Within LDA on r²SCAN+rVV10 geometries, (001)-oriented polar orthorhombic Hf0.5Zr0.5O2 (space group Pca2_1) between short-circuited (111)-oriented platinum electrodes (8 cation planes thick, ordered alloy, fcc Pt strained to fit the film, abrupt single-domain model, polarization counted from cubic fluorite) (remark: the same calculation in HSE06 missed its lab check; the electrode is strained by up to 5.7%; an electrode reconstructed) is found to have a φ_Bp at the interface where P points from the film into the electrode of 1.28 eV.

The complex formed by a lithium dopant on an aluminum site and a sulfur dopant on a nitrogen site (Li_Al–S_N) in AlN (charge 0, spin 1/2, about Cs symmetry, nucleus: Al with 4 N at 1.87 to 1.90 Å, 1.9 Å from the atom with the most spin, mean of 2 alike) was studied in HSE (remark: the isotropic part lacks core polarization), where its smallest-magnitude principal value of the ²⁷Al hyperfine tensor equals -24.8 MHz, its principal ²⁷Al hyperfine coupling of second-largest magnitude equals -27.9 MHz and its largest-magnitude principal component of A(²⁷Al) equals -28.9 MHz.

A Zn atom (bonded to 4 O; 3.39 Å from the defect) at an O vacancy holding one H (charge -1; as H on metal; the missing O was bonded to 2 In and 1 Zn; nearest metals Zn at 1.9 Å, In at 2.1 Å, In at 2.2 Å, Zn at 2.6 Å and Zn at 2.9 Å) in amorphous In-Zn oxide (In:Zn = 1:3) was studied in r²SCAN (remark: such values missed their lab check; a learned potential made the glass; it may ionize in a larger cell; metals trap two of the electrons, and in HSE06 such forms are almost never as stable as charge +1), where its ⁶⁷Zn quadrupole coupling C_Q (eQV_zz/h) equals 10.7 MHz and its quadrupolar asymmetry parameter η_Q equals 0.88.

Within scalar-relativistic LDA, a neutral Ta atom interacting with a neutral Hg atom in vacuum (lowest electronic state found, classical scattering by the repulsive part of the potential, by centre-of-mass energy) (remark: not checked against measurements) is found to have a diffusion cross section at 100 eV of 5.61 Å², a diffusion cross section at 300 eV of 3.71 Å², a diffusion cross section at 1000 eV of 2.22 Å² and a diffusion cross section at 3000 eV of 1.31 Å².

InSb (F-43m) with Sn on 6.25% of the In sites (9.0×10²⁰ cm⁻³) (periodic array of neutral dopants, at the undoped r2SCAN+rVV10 lattice, no spin-orbit coupling) was studied in LAK on r²SCAN geometries (remark: not checked against measurements), where its E_F − E_C (rigid-band approximation, undoped host at the same electron concentration) equals 0.999 eV and its rigid-band DOS at E_F of the host at the same n-type carrier concentration equals 4.1e+21 per eV per cm³.

The etch step (*Ge)GeI3 + I(g) → *Ge• + GeI4(g) (I• breaking the last Ge-Ge back bond) on (111) surface of germanium with one H atop every top-layer Ge atom (1.25 nm² cell) was studied in rev-vdW-DF2//r²SCAN+rVV10 (remark: not checked against measurements; without the halogen atom's spin-orbit coupling), where its ΔE_ads before reaction (negative if bound) equals -0.64 eV and its most favorable ΔE_r among the sites examined, with reactants and products both at infinite separation equals -0.10 eV.

An O atom (bonded to 3 Hf at 2.04 to 2.13 Å; 2.6 Å from the defect's centre; 3.8 Å into the monoclinic HfO2(010) from the electrode's outer plane) at interstitial H (1.6 Å into the monoclinic HfO2(010) from the electrode's outer plane) in a stack of metal-insulator-metal stack (monoclinic HfO2(010), Mo(110) electrodes, O excess of 5.6 atoms/nm²) was studied in LAK ΔSCF on r²SCAN geometries (remark: atoms' shifts narrowly missed their lab check; one small model of the interface), where its XPS binding-energy shift of O 1s from the same atom's defect-free value equals -0.18 eV.

an N vacancy near the Si3N4/polar-GaN interfaces (3.7 Å into the amorphous Si3N4 from interface 2, the N face, (000-1), of GaN against Si3N4, at a site bonded to 3 Si) was studied in HISS (remark: one site in one model; shallow levels aren't counted; includes a wider rearrangement of the stack; the carrier is trapped on other atoms nearby), where its equilibrium charge state with E_F = E_VBM of GaN equals 3 e and its stable charge state for the Fermi level at the GaN conduction band minimum equals -1 e.

One H2 molecule in a-Ta3N5 (at one cell's bottleneck, in a ring of 4 Ta and 4 N atoms, centred 1.9 Å from the nearest atom of the undisturbed glass, closest contact H to N 1.90 Å) was studied in PBE0-D3(BJ) on r²SCAN+rVV10 geometries (remark: not checked against measurements; a learned potential made the glass; bonds of the glass change; for the intact gas, which may also react with the glass), where its overall permeation barrier along the optimal minimum-energy path (MEP) through the glass, referenced to the isolated gas species equals 1.30 eV and its energy barrier for diffusion along the easiest path through the glass (highest point minus lowest-energy site) equals 1.52 eV.

Within PBEsol on r²SCAN+rVV10 geometries, a freestanding anatase-phase (I41/amd) TiO2 nanosheet with (101) faces and 6 cation layers (2×1 cell, bare, doped with 1 Mg for Ti and 1 O vacancy per 39 Å² cell, dopants in the outermost cation layer) (remark: the same calculation in r2SCAN+rVV10 missed its lab check) is found to have a segregation energy from the film center, negative if favorable of -0.668 eV per Mg.

Within r²SCAN, an O vacancy holding one H in amorphous In-W oxide (In:W = 14:1) (mean over sites) (remark: a learned potential made the glass; not checked against measurements; leaves out levels buried in the valence band, so may be too shallow; some of its traps are shallow in r2SCAN, and may ionise in a larger cell) is found to have a filled KS defect level vs. CBM, q = -1 of -0.08 eV.

interfacial Ti at coincident Cu(111)/W(110) (one solute atom per 1.11 nm², matched at 10:8 surface cells, rotated by 5.3°, W strained by -0.3% and -2.3%) was studied in RPBE (remark: not checked against measurements; an idealized interface, with no sites tried inside the W), where its minimum segregation energy over all sites, relative to a substitutional site in bulk Cu (negative if bound) equals -0.58 eV.

Within r²SCAN, a free-standing 2.99 nm thick (0001) film of Cu2Al3 (space group P-3m1) (30 atomic layers, both faces Al-terminated and cut 0.95 Å above the next Cu layer, 300 K, current along [11-20], by projection on atomic spheres) (remark: magnetic here, unlike the bulk, perhaps spuriously; another spin state competes) is found to have a G_surf/G_total (ballistic, surface states having over 75% of their weight within 5 Å of the surface) of 1 %.

Within RPBE//r²SCAN+rVV10, the reaction N2H4 → NHNH2* + H* (dissociative adsorption) on pristine GaAs(110) surface (1.35 nm² cell) (remark: not checked against measurements) is found to have an adsorption energy of the reactant before it reacts (negative values mean binding) of -0.70 eV and an E(product) − E(separated reactants) of 0.36 eV.

the gas-phase oxidative-addition pathway from IrH(PF3)3 + Si2H6 to IrH(SiH3)2(PF3)3 was studied in ωB97M-V//ωB97X-D3(BJ) (remark: this method missed its lab check on activation energies), where its 298 K activation enthalpy for the singlet channel measured from the separated-reactant asymptote equals -6.3 kJ mol⁻¹.

An iron dopant on a germanium site (Fe_Ge) in rutile GeO2 (net spin 3 μB at charge +1 and 2 μB at charge 0) was studied in r²SCAN (remark: one charge would lose its carrier to a band; this method missed its lab check), where its (0/+) charge transition level above the VBM equals -0.10 eV and its (0/+) charge transition level below the CBM equals 2.61 eV.

Within LAK on r²SCAN geometries, an O atom (bonded to 2 Ga and 1 Zn; 3.14 Å from the defect) at interstitial H (charge -1; as H on metal; nearest metals Ga at 1.6 Å, Ga at 1.7 Å, Ga at 2.8 Å, Ga at 3.0 Å and Ga at 3.1 Å) in amorphous gallium zinc oxide with an atomic Ga:Zn ratio of 5:1 (remark: such values missed their lab check; a learned potential made the glass; usually not the lowest form at this charge) is found to have a nuclear quadrupole coupling constant C_Q of ¹⁷O of 5.78 MHz.

rock salt ZnO with Se on 8.33% of the anion sites (stress-free, Zn48O44Se4 cell) was studied in HSE06 on r²SCAN+rVV10 geometries (remark: not checked against measurements), where its valence band offset relative to the wurtzite phase (anion-aligned) equals 0.33 eV and its shift of the conduction band minimum from its wurtzite-phase value, referenced to the anions equals 0.09 eV.

Within ωB97M-V/SMD//B3LYP-D4, H2O2 + Sc(OH)2(OScCl2(H2O))(H2O) = ScCl2(OOH)(H2O) + Sc(OH)3(H2O) (aqueous, left to right) (undissociated molecules at 1 mol/L in pure water, no explicit solvent) (remark: checked against only a few measurements) is found to have a ΔG at 25 °C of 22.7 kJ mol⁻¹ and an electronic energy change of the reaction of 35.8 kJ mol⁻¹.

Within LAK on r²SCAN geometries, an In atom (neighbours O at 2.12, 2.14, 2.16, 2.19, 2.27 and 2.34 Å; nearest metal Zn at 2.89 Å; 4.63 Å from the defect) at an O vacancy with one H 3.0 Å away (charge 0; as H on metal; the missing O was bonded to 1 In, 1 Ga and 1 Zn; the metals nearest to the vacant site are Zn at 1.7 Å, In at 2.1 Å, Ga at 2.5 Å, Zn at 3.2 Å and Zn at 3.5 Å) in non-crystalline InGaZnO4 formed by cooling at 270 kelvin per picosecond (remark: not checked against measurements; a learned potential made the glass; the isotropic part lacks core polarization; this form is never the stable one in HSE06) is found to have a ¹¹⁵In isotropic hyperfine coupling constant of 42.2 MHz, a weakest principal hyperfine coupling to the indium-115 nucleus of 41.6 MHz, a principal value of A(¹¹⁵In) with the second-largest magnitude of 42.0 MHz and a ¹¹⁵In hyperfine coupling tensor principal component (largest in magnitude) of 43.1 MHz.

Within LAK on r²SCAN geometries, InAlP2 (P-4m2) containing 1.4×10²¹ Si atoms/cm³ in place of 12.5% of the In atoms (ordered alloy, periodic array of neutral dopants, at the undoped r2SCAN lattice, no spin-orbit coupling) (remark: not checked against measurements) is found to have a conduction valley energy at k = 0.21·Z (from Γ) relative to the CBM in the undoped host of 0.137 eV, a doped-minus-undoped energy of the conduction valley at 0.21 of the way from Γ to Z relative to the conduction band edge of 0.001 eV, an E_C,R − E_CBM (undoped host) of 0.324 eV and a doping-induced change in the R conduction-valley energy relative to the CBM of -0.129 eV.

Within r²SCAN+rVV10, the reaction W-O + H2O → W-OH + H-O of one molecule with one W-O bond in a-WO3 (at one 1.94 Å bond picked as typical, with the attacked W bonded to 6 O, and the leaving O to 2 W at an angle of 121° to the bond) (remark: barely checked against measurements; a learned potential made the glass; other bonds change too; its cells are open ones, with large voids; probably about 0.2 eV too low, to judge by coupled cluster on molecules; the search is unsure in glasses with a metal; the highest of 2 saddles; includes the molecule's move from another atom, where it may react more easily; a higher saddle may lie on the way) is found to have a barrier to reaction from the molecule's energetically most favourable state beside the bond of 1.49 eV.

Diffusion of interstitial fluorine in VC (space group Fm-3m) (at rest F takes a site of C and pushes that atom out) was studied in r²SCAN + harmonic transition-state theory (remark: not checked against measurements; run without spin, though r2SCAN would give the crystal moments; the small cell strains the saddle, raising its energy; a lower path may have been missed; most of the impurity would be trapped at vacancies, so a measured diffusivity would be lower), where its log₁₀[D(100 °C)/(m² s⁻¹)] equals -60.7, its log₁₀[D(400 °C)/(m² s⁻¹)] equals -36.4, its log₁₀[D(800 °C)/(m² s⁻¹)] equals -25.2, its activation energy for diffusion from the Arrhenius slope at 400 °C equals 4.03 eV and its log₁₀[D₀/(m² s⁻¹)] at 400 °C equals -6.2.

Within G0W0@ωB97X-D3(BJ)//ωB97X-D3(BJ), gaseous TaF2(NH2) (name: amidodifluorotantalum) (remark: not checked against measurements) is found to have an E_B of occupied level 1 (numbered from the HOMO, degenerate levels grouped) of 6.9 eV, an E_B of occupied level 2 (numbered from the HOMO, degenerate levels grouped) of 11.3 eV, an E_B of occupied level 3 (numbered from the HOMO, degenerate levels grouped) of 14.6 eV, an E_B of occupied level 4 (numbered from the HOMO, degenerate levels grouped) of 15.4 eV, an E_B of occupied level 5 (numbered from the HOMO, degenerate levels grouped) of 15.7 eV and an E_B of occupied level 6 (numbered from the HOMO, degenerate levels grouped) of 16.0 eV.

Within HSE06 + transition-state theory with a kT/h prefactor, a Si dangling bond (backed by three Si) near the interface of SiO2 on Si0.75Ge0.25(001) strained to Si (0.8 Å into the Si0.75Ge0.25 from interface 2, total charge 0, reaction: Si-F → bare Si + F in a nearby bond) (remark: one path at one site in one model; the bonds that change differ from those named; the products have a lower arrangement; not checked against measurements) is found to have a log10 of the reverse rate per second at 125 °C of 10.5 and a log10 of the reverse rate per second at 400 °C of 11.7.

The reaction PH2* + H* → PH* + H2(g) (elimination from an adsorbed fragment; the group's H leaves with the other site's H) at two bonded surface atoms (Ge-PH2 and Ge-H) on otherwise saturated H/Si(110) surface (1.25 nm² cell) was studied in HSE06-D3(BJ)//r²SCAN+rVV10 (remark: not checked against measurements), where its reaction energy to the separated products, at the best site found equals 1.64 eV.

The oxygen self-interstitial (O_i) in bixbyite Y2O3 (net spin 1 μB at charge -1 and 0 μB at charge -2) was studied in DD-r²SCAN (remark: one charge is never the lowest (negative U)), where its offset ΔQ of the potential energy curve minima for charge states -1 and -2 equals 3.20 amu^½ Å and its max. atomic displacement, -1/-2 equals 0.17 angstrom.

The complex formed by a boron dopant on a carbon site and a phosphorus dopant on a carbon site (B_C–P_C) in 4H-SiC (space group P6_3mc) (4H polytype, charge +1, spin 1/2, on the quasi-cubic site of C and the quasi-cubic site of C, about C1 symmetry, nucleus: P with 4 Si at 2.15 to 2.17 Å, part of the defect, 3.02 Å from the atom with the most spin) was studied in PBEsol on HSE06 geometries, where its spin-up minus spin-down electron count in the atom's Voronoi cell equals 0.077 electrons.

Within RPBE on r²SCAN geometries, diffusion of interstitial ruthenium in Ti (space group P6_3/mmc) (remark: not checked against measurements; activation energies built on it missed their lab check) is found to have an E_m along [001] of 0.28 eV and a migration barrier in all three dimensions of 0.28 eV.

an adatom of oxygen on the NiAl(100) surface terminated by aluminum atoms (the most weakly bound atom of an adsorbed layer of 10.6 O atoms/nm² (7 per cell), with the others left on the surface, most stable site) was studied in rev-vdW-DF2 (remark: the layer reconstructs the surface, and other reconstructions may be lower; metastable, as a structure with a displaced host atom lies lower), where its height of the oxygen atom over the uppermost atoms of the pristine surface equals 0.90 angstrom, its nearest-neighbor O–Al distance equals 1.84 angstrom, its distance from O to its nearest O neighbor in the adlayer equals 2.81 angstrom and its AIM atomic charge q_O equals -1.66 e.

the gas-phase protolysis SiH2Cl2 + HBr → SiHBrCl2 + H2 was studied in ωB97X-D3(BJ), where its internuclear separation of the reacting Si–H bond in the first reactant equals 1.47 angstrom, its Mayer bond order in reactant 1 of the Si–H bond involved in the reaction equals 0.94, its Hirshfeld charge of Si in the first reactant equals 0.35 e, its bond distance d(H–Br) (reactant 2, reacting bond) equals 1.42 angstrom and its Mayer bond order of the second reactant's reacting hydrogen–bromine bond equals 0.99.

The etch reaction MgO(s) + 2 HCl(g) + N2H4(g) → MgCl2(N2H4)(g) + H2O(g) of bulk MgO (space group Fm-3m) was studied in r²SCAN+rVV10, where its energy change of the overall reaction per etched atom equals 0.11 eV.